{"compound": "transfer of one chlorine atom from SiHCl3* to the surface, leaving SiHCl2*, on Ni/Si-terminated NiSi(111) at an initial coverage of 7.8 Ni* per nm²", "system": "1.16 nm² surface supercell", "method": "RPBE//rev-vdW-DF2", "remark": "only an estimate, as no saddle converged", "apparent activation energy relative to the gas-phase reactant [eV]": -0.37}
{"compound": "N2H4* → 2 NH2* reaction on the (111) facet of Ir carrying 1.2 EtCp ligands per nm²", "system": "1.61 nm² surface supercell", "method": "optB88-vdW//rev-vdW-DF2", "remark": "the same calculation in rev-vdW-DF2 missed its lab check on clean surfaces' barriers; any barrier to entering the layer is left out", "apparent activation energy relative to the gas-phase reactant [eV]": -1.04}
{"compound": "H elimination from adsorbed CH3CHCH2 to adsorbed CH2CHCH2 on Si-terminated PtSi(011) (lattice axes b < a < c) carrying 15.8 preadsorbed Si/nm²", "system": "1.58 nm² surface supercell", "method": "r2SCAN+rVV10//rev-vdW-DF2", "remark": "the same calculation in rev-vdW-DF2 missed its lab check on clean surfaces' barriers; the barrier may be too high, as the path starts above the reactants' lowest state; the surface itself rearranges; the search may have missed a lower arrangement of the layer", "apparent activation energy relative to the gas-phase reactant [eV]": 0.09}
{"compound": "the reaction Co(CO)3(NO)* → Co(CO)3* + NO* on Si-terminated CoSi2(111) precovered with 5.4 N per nm²", "system": "1.12 nm² cell", "method": "optB88-vdW//rev-vdW-DF2", "remark": "the same calculation in rev-vdW-DF2 missed its lab check on clean surfaces' barriers; the layer has a lower arrangement that the search missed; the barrier may be too high, as the path starts above the reactants' lowest state; the saddle has no imaginary mode on a rigid slab; the surface itself rearranges; the layer rearranges into a higher form than its reference, and a lower one may exist; may include a further rebuilding of the surface; the layer is metastable", "apparent activation energy relative to the gas-phase reactant [eV]": -1.11}
{"compound": "reaction Mo(PhEt)2* → Mo(PhEt)* + PhEt* on Mo(110) precovered with 4.6 O per nm²", "system": "1.75 nm² cell, PhEt: ethylbenzene", "method": "r2SCAN+rVV10//rev-vdW-DF2", "remark": "the same calculation in rev-vdW-DF2 missed its lab check on clean surfaces' barriers; the path may rise further; any barrier to entering the layer is left out; only an estimate, as no saddle converged", "apparent activation energy relative to the gas-phase reactant [eV]": -1.27}
{"compound": "reaction Ni(dmap)2* → Ni(CH3N(CH3)CH2C(CH3)O)(dmap)* + H* on Al/Ni-terminated NiAl(110) precovered with 4.9 C2H5 per nm²", "system": "1.64 nm² cell, dmap: 1-dimethylamino-2-propoxide", "method": "RPBE//rev-vdW-DF2", "remark": "the barrier may be too high, as the path starts above the reactants' lowest state", "apparent activation energy relative to the gas-phase reactant [eV]": 2.75}
{"compound": "decomposition of adsorbed Si2Cl6 to adsorbed SiCl2SiCl3 and adsorbed Cl on silicon-terminated C54 TiSi2(111) with 8.8 preadsorbed bromine atoms per square nanometer", "system": "1.36 nm² surface supercell", "method": "rev-vdW-DF2", "remark": "this method missed its lab check on clean surfaces' barriers; the layer has a lower arrangement that the search missed; the barrier may be too high, as the path starts above the reactants' lowest state; the surface itself rearranges; counts from the reactant's rearranged layer; the top may be too high, as its layer is in a higher form than the reactant's; the search may have missed a lower arrangement of the layer; may include a further rebuilding of the surface; the layer is metastable; the barrier may be too low, as DFT didn't follow the whole path", "apparent activation energy relative to the gas-phase reactant [eV]": 2.63}
{"compound": "CH3CH2I* dissociation to C2H5* + I* on I/Ru(0001) with an initial coverage of 4.9 I atoms/nm²", "system": "1.02 nm² surface supercell", "method": "rev-vdW-DF2", "remark": "this method missed its lab check on clean surfaces' barriers; any barrier to entering the layer is left out; further bonds break past the saddle", "apparent activation energy relative to the gas-phase reactant [eV]": -0.46}
{"compound": "reaction Mo(C6H6)2* → Mo(cyclo[CCHCHCHCHCH])(C6H6)* + H* on Si-terminated tetragonal MoSi2(112) precovered with 19.4 Mo per nm²", "system": "1.65 nm² surface supercell", "method": "r2SCAN+rVV10//rev-vdW-DF2", "remark": "the same calculation in rev-vdW-DF2 missed its lab check on clean surfaces' barriers; the barrier may be far too high, as the path may not begin at the reactant's lowest pose; the surface itself rearranges", "apparent activation energy relative to the gas-phase reactant [eV]": -5.53}
{"compound": "reaction Sc(Me-amd)Cp2* → Sc(Me-amd)(Cp)* + (Cp)* on Sc/Si-terminated ScSi(010) (axes c < a < b)", "system": "Me-amd: N,N'-dimethylacetamidinate", "method": "optB88-vdW//rev-vdW-DF2", "remark": "the same calculation in rev-vdW-DF2 missed its lab check", "apparent activation energy relative to the gas-phase reactant [eV]": -2.73}
{"compound": "elementary step MoBr4* → MoBr3* + Br* on the Si-terminated (110) surface of Mo3Si at a preadsorbed Si coverage of 8.9 nm⁻²", "system": "1.35 nm² surface supercell", "method": "RPBE//rev-vdW-DF2", "remark": "the saddle has no imaginary mode on a rigid slab", "apparent activation energy relative to the gas-phase reactant [eV]": -0.79}
{"compound": "reaction Rh(hfac)(CO)2* → Rh(CO)2* + hfac* on Rh(111) precovered with 5.7 CO per nm²", "system": "1.57 nm² cell, hfac: hexafluoroacetylacetonate", "method": "RPBE//rev-vdW-DF2", "remark": "the barrier may be too high, as the path starts above the reactants' lowest state", "apparent activation energy relative to the gas-phase reactant [eV]": 2.53, "ETS(covered) − ETS(clean), both relative to the gas phase [eV]": 2.06}
{"compound": "reaction Si2Cl6* → SiCl2SiCl3* + Cl* on Si-terminated NbSi2(10-12) precovered with 3.3 N(CH3)2 per nm²", "system": "1.53 nm² surface supercell", "method": "RPBE//rev-vdW-DF2", "remark": "the layer rearranges into a higher form than its reference, and a lower one may exist; the search may have missed a lower arrangement of the layer; getting through the layer probably has a higher barrier", "apparent activation energy relative to the gas-phase reactant [eV]": 1.74}
{"compound": "Rh(CH2CHCH2)(CO)2* ⟶ Rh(CH2CHCH)(CO)2* + H* on a 7.6 nm⁻² I-precovered, Si-terminated RhSi(011) surface (MnP type, b < a < c)", "system": "1.58 nm² surface supercell", "method": "rev-vdW-DF2", "remark": "this method missed its lab check on clean surfaces' barriers; the layer rearranges into a higher form than its reference, and a lower one may exist; only an estimate, as no saddle converged", "apparent activation energy relative to the gas-phase reactant [eV]": 2.10}
{"compound": "elementary step SiH3N(CH3)2* → SiH2N(CH3)2* + H* on the Si termination of tetragonal WSi2(112) at 18.5 nm⁻² W precoverage", "system": "1.24 nm² surface supercell", "method": "r2SCAN+rVV10//rev-vdW-DF2", "remark": "the same calculation in rev-vdW-DF2 missed its lab check on clean surfaces' barriers; the saddle has no imaginary mode on a rigid slab; the layer is metastable", "apparent activation energy relative to the gas-phase reactant [eV]": -4.28}
{"compound": "the reaction SiF(CH3)3* → Si(CH3)3* + F* on Pt(111)", "method": "RPBE//rev-vdW-DF2", "apparent activation energy relative to the gas-phase reactant [eV]": 2.13}
{"compound": "the reaction Ru(dmbd)(CO)3* → Ru(CO)3* + dmbd* on Al-terminated RuAl(100) precovered with 1.2 dmbd per nm²", "system": "1.61 nm² cell, dmbd: 2,3-dimethylbutadiene", "method": "optB88-vdW//rev-vdW-DF2", "remark": "the same calculation in rev-vdW-DF2 missed its lab check on clean surfaces' barriers; any barrier to entering the layer is left out", "apparent activation energy relative to the gas-phase reactant [eV]": -0.92}
{"compound": "AlI3* → AlI2* + I* step on Al/Sc-terminated Al3Sc(111) carrying 2.5 preadsorbed acetylacetonate (acac) ligands per nm²", "system": "2.03 nm² cell, acac: acetylacetonate", "method": "RPBE//rev-vdW-DF2", "remark": "the layer rearranges into a higher form than its reference, and a lower one may exist; any barrier to entering the layer is left out", "apparent activation energy relative to the gas-phase reactant [eV]": 1.05}
{"compound": "reaction Cu(P(CH3)3)(acac)* → Cu(CH3C(O)CHC(CH2)O)(P(CH3)3)* + H* on Al-terminated θ-CuAl2(001) precovered with 2.7 CH3CH(CH2)CH3 per nm²", "system": "1.83 nm² cell, acac: acetylacetonate", "method": "r2SCAN+rVV10//rev-vdW-DF2", "remark": "the same calculation in rev-vdW-DF2 missed its lab check on clean surfaces' barriers; the surface itself rearranges; the layer rearranges into a higher form than its reference, and a lower one may exist; the search may have missed a lower arrangement of the layer", "apparent activation energy relative to the gas-phase reactant [eV]": -2.34, "ETS(covered) − ETS(clean), both relative to the gas phase [eV]": -0.18}
{"compound": "reaction NiCp(NO)* → Ni(Cp)* + NO* on Ni-terminated δ-Ni2Si(100) (axes b < a < c) precovered with 13.4 Si per nm²", "system": "1.05 nm² surface supercell", "method": "RPBE//rev-vdW-DF2", "apparent activation energy relative to the gas-phase reactant [eV]": -0.64}